Q: What does transition-state theory on optB88-vdW//r2SCAN+rVV10 give for the reaction H2 → H* + H* (with one H going to the surface's O) on Ru(0001) + (2×2)-O_hcp at θ = 1/4 (lateral cell area 1.01 nm², under 10 Pa of gas) (remark: r2SCAN+rVV10 missed its lab check on barriers; with estimated vibrations)?
A: The log10(k/s⁻¹) from the adsorbed state at 250 °C is 1.8.

Q: What does transition-state theory on rev-vdW-DF2//r2SCAN+rVV10 give for the reaction [C4H9S]* + MoO2Br2 → Br* + [C4H9S]MoO2Br at a full inhibitor layer of butanethiol (bound by BuSH → C4H9S* + ½ H2; 5.6 per nm²) on bare TiN(100) surface (lateral cell area 1.78 nm², under 10 Pa of gas) (remark: not checked against measurements; from a constrained structure, not a true saddle; the reference layer relaxed to a lower form; the top may be a constrained point on the way into the layer; with estimated vibrations)?
A: The log10(k/s⁻¹) from the adsorbed state at 400 °C is -3.0.